With r2SCAN+rVV10, we obtain for NaTa2Te4 [C2/m] an imaginary part of the interband dielectric function at 3 eV of 9.2 and an imaginary part of the interband dielectric function at 5 eV of 12.
With r2SCAN meta-GGA, we obtain for NbCo6Ga5 [Cmmm] a shear modulus of 87.3 GPa, a Young's modulus of elasticity of 225 GPa, a Poisson's ratio of 0.29, a ρ_calc of 9.02 g/cm^3, a K of 179 GPa and an A^U of 0.43.
Calculations on GdNi2Ga3 [P6/mmm] with r2SCAN meta-GGA yield an electronic density of states at the Fermi level N(E_F) of 0.48 per eV per atom.
Calculations on Rb2LiAl3H12 [R-3m] with r2SCAN meta-GGA yield an effective hole mass parallel to the ab plane of 0.79 m_0 and an effective mass of holes in the c direction of 1.4 m_0.
Calculations on Ca2MgIrO6 [P2_1/c] with r2SCAN meta-GGA yield a bulk-to-shear modulus ratio of 1.88, a v_l of 6.66 km/s, a v_t of 3.71 km/s, a mean acoustic wave velocity of 4.13 km/s, a θ_D of 546 K and a minimum lattice thermal conductivity of 1.5 W/m·K.
Calculations on Ca2PtSnO6 [P2_1/c] with r2SCAN meta-GGA yield a bulk modulus of 175 GPa.
With r2SCAN meta-GGA, we obtain for SrYGa4 [I-4m2] a per-atom electron population of the occupied Y(4d) states of 1.9, an Y 4d-band center vs. E_F (occupied states) of -1.85 eV, a per-atom electron population of the occupied Ga(4s) states of 1.1, a Ga 4s-band center vs. E_F (occupied states) of -6.79 eV, a per-atom electron population of the occupied Ga(4p) states of 2.5 and a Ga 4p-band center vs. E_F (occupied states) of -2.48 eV.
Calculations on RbZnCl3 [Cmc2_1] with r2SCAN+rVV10 yield a shortest Zn–Cl bond length of 2.22 Å and a shortest Rb–Cl bond length of 3.39 Å.